Within r2SCAN+U, Cr2ScAgO7 (space group C2) is found to have an elastic stiffness C44 of 50.9 GPa, an elastic stiffness C55 of 44.3 GPa, an elastic stiffness C66 of 27.4 GPa, an elastic stiffness C15 of -6.3 GPa, an elastic stiffness C25 of 16.9 GPa and an elastic stiffness C35 of 11.5 GPa.
RbCs11O3 (space group Pmn21) was studied in r2SCAN+rVV10, where its elastic stiffness C44 equals 0.7 GPa, its elastic stiffness C55 equals 0.6 GPa and its elastic stiffness C66 equals 0.9 GPa.